Simulation summary

According to binary-encounter-Bethe (BEB) theory on Hartree-Fock orbitals with an ωB97M-V threshold, gaseous Si(OH)2(OEt) (name: ethoxodihydroxosilicon) (remark: not checked against measurements) has an electron-impact ionization rate coefficient (Maxwellian electrons, kT = 2 eV) of 3.3e-16 m³/s, an electron-impact ionization rate coefficient (Maxwellian electrons, kT = 3 eV) of 2.2e-15 m³/s, an electron-impact ionization rate coefficient (Maxwellian electrons, kT = 5 eV) of 1.4e-14 m³/s and an electron-impact ionization rate coefficient (Maxwellian electrons, kT = 10 eV) of 7.6e-14 m³/s.
According to binary-encounter-Bethe (BEB) theory on Hartree-Fock orbitals with an ωB97M-V threshold, gaseous SeO2F2 (name: difluorodioxoselenium) (remark: not checked against measurements) has an electron-impact ionization rate coefficient (Maxwellian electrons, kT = 2 eV) of 1.7e-17 m³/s, an electron-impact ionization rate coefficient (Maxwellian electrons, kT = 3 eV) of 2.7e-16 m³/s, an electron-impact ionization rate coefficient (Maxwellian electrons, kT = 5 eV) of 3.1e-15 m³/s and an electron-impact ionization rate coefficient (Maxwellian electrons, kT = 10 eV) of 2.6e-14 m³/s.
At the binary-encounter-Bethe (BEB) theory on Hartree-Fock orbitals with an ωB97M-V threshold level, gaseous POBr3 (name: tribromooxophosphorus) (remark: not checked against measurements) shows an electron-impact ionization rate coefficient (Maxwellian electrons, kT = 2 eV) of 2.3e-16 m³/s, an electron-impact ionization rate coefficient (Maxwellian electrons, kT = 3 eV) of 2.4e-15 m³/s, an electron-impact ionization rate coefficient (Maxwellian electrons, kT = 5 eV) of 1.8e-14 m³/s and an electron-impact ionization rate coefficient (Maxwellian electrons, kT = 10 eV) of 9.7e-14 m³/s.
At the binary-encounter-Bethe (BEB) theory on Hartree-Fock orbitals with an ωB97M-V threshold level, gaseous Sn(NHMe)4 (name: tetrakis(methylamido)tin) (remark: not checked against measurements) shows an electron-impact ionization rate coefficient (Maxwellian electrons, kT = 2 eV) of 8.9e-16 m³/s, an electron-impact ionization rate coefficient (Maxwellian electrons, kT = 3 eV) of 5.9e-15 m³/s, an electron-impact ionization rate coefficient (Maxwellian electrons, kT = 5 eV) of 3.4e-14 m³/s and an electron-impact ionization rate coefficient (Maxwellian electrons, kT = 10 eV) of 1.7e-13 m³/s.
At the binary-encounter-Bethe (BEB) theory on Hartree-Fock orbitals with an ωB97M-V threshold level, gaseous AlMeCl2 (name: dichloro(methyl)aluminium) (remark: not checked against measurements) shows an electron-impact ionization rate coefficient (Maxwellian electrons, kT = 2 eV) of 1.6e-16 m³/s, an electron-impact ionization rate coefficient (Maxwellian electrons, kT = 3 eV) of 1.8e-15 m³/s, an electron-impact ionization rate coefficient (Maxwellian electrons, kT = 5 eV) of 1.4e-14 m³/s and an electron-impact ionization rate coefficient (Maxwellian electrons, kT = 10 eV) of 7.9e-14 m³/s.
At the binary-encounter-Bethe (BEB) theory on Hartree-Fock orbitals with an ωB97M-V threshold level, gaseous InCl2(AsH3) (name: (arsine)dichloroindium) (remark: not checked against measurements) shows an electron-impact ionization rate coefficient (Maxwellian electrons, kT = 2 eV) of 5.1e-16 m³/s, an electron-impact ionization rate coefficient (Maxwellian electrons, kT = 3 eV) of 3.8e-15 m³/s, an electron-impact ionization rate coefficient (Maxwellian electrons, kT = 5 eV) of 2.3e-14 m³/s and an electron-impact ionization rate coefficient (Maxwellian electrons, kT = 10 eV) of 1.1e-13 m³/s.
According to binary-encounter-Bethe (BEB) theory on Hartree-Fock orbitals with an ωB97M-V threshold, gaseous SnHBr3 (name: tribromohydridotin) (remark: not checked against measurements) has an electron-impact ionization rate coefficient (Maxwellian electrons, kT = 2 eV) of 3.5e-16 m³/s, an electron-impact ionization rate coefficient (Maxwellian electrons, kT = 3 eV) of 3.4e-15 m³/s, an electron-impact ionization rate coefficient (Maxwellian electrons, kT = 5 eV) of 2.3e-14 m³/s and an electron-impact ionization rate coefficient (Maxwellian electrons, kT = 10 eV) of 1.2e-13 m³/s.
At the binary-encounter-Bethe (BEB) theory on Hartree-Fock orbitals with an ωB97M-V threshold level, gaseous GaCl3(C2H4) (name: trichloro(ethylene)gallium) (remark: not checked against measurements) shows an electron-impact ionization rate coefficient (Maxwellian electrons, kT = 2 eV) of 2.2e-16 m³/s, an electron-impact ionization rate coefficient (Maxwellian electrons, kT = 3 eV) of 2.4e-15 m³/s, an electron-impact ionization rate coefficient (Maxwellian electrons, kT = 5 eV) of 1.9e-14 m³/s and an electron-impact ionization rate coefficient (Maxwellian electrons, kT = 10 eV) of 1.1e-13 m³/s.
According to binary-encounter-Bethe (BEB) theory on Hartree-Fock orbitals with an ωB97M-V threshold, gaseous AsEt (name: ethylarsenic) (remark: not checked against measurements) has an electron-impact ionization rate coefficient (Maxwellian electrons, kT = 2 eV) of 6.1e-16 m³/s, an electron-impact ionization rate coefficient (Maxwellian electrons, kT = 3 eV) of 3.7e-15 m³/s, an electron-impact ionization rate coefficient (Maxwellian electrons, kT = 5 eV) of 1.9e-14 m³/s and an electron-impact ionization rate coefficient (Maxwellian electrons, kT = 10 eV) of 8.2e-14 m³/s.
According to binary-encounter-Bethe (BEB) theory on Hartree-Fock orbitals with an ωB97M-V threshold, gaseous TaCl4(NHMe) (name: tetrachloro(methylamido)tantalum) (remark: not checked against measurements; Hartree-Fock's electronic state may differ from DFT's) has an electron-impact ionization rate coefficient (Maxwellian electrons, kT = 2 eV) of 2.9e-16 m³/s, an electron-impact ionization rate coefficient (Maxwellian electrons, kT = 3 eV) of 3e-15 m³/s, an electron-impact ionization rate coefficient (Maxwellian electrons, kT = 5 eV) of 2.3e-14 m³/s and an electron-impact ionization rate coefficient (Maxwellian electrons, kT = 10 eV) of 1.3e-13 m³/s.
According to binary-encounter-Bethe (BEB) theory on Hartree-Fock orbitals with an ωB97M-V threshold, gaseous AlF(NH2)2 (name: diamidofluoroaluminium) (remark: not checked against measurements) has an electron-impact ionization rate coefficient (Maxwellian electrons, kT = 2 eV) of 1.7e-16 m³/s, an electron-impact ionization rate coefficient (Maxwellian electrons, kT = 3 eV) of 1.4e-15 m³/s, an electron-impact ionization rate coefficient (Maxwellian electrons, kT = 5 eV) of 9.3e-15 m³/s and an electron-impact ionization rate coefficient (Maxwellian electrons, kT = 10 eV) of 5.1e-14 m³/s.
According to binary-encounter-Bethe (BEB) theory on Hartree-Fock orbitals with an ωB97M-V threshold, gaseous WO2(OMe) (name: methoxodioxotungsten) (remark: not checked against measurements; Hartree-Fock's electronic state may differ from DFT's) has an electron-impact ionization rate coefficient (Maxwellian electrons, kT = 2 eV) of 1.3e-16 m³/s, an electron-impact ionization rate coefficient (Maxwellian electrons, kT = 3 eV) of 1.2e-15 m³/s, an electron-impact ionization rate coefficient (Maxwellian electrons, kT = 5 eV) of 9.6e-15 m³/s and an electron-impact ionization rate coefficient (Maxwellian electrons, kT = 10 eV) of 5.8e-14 m³/s.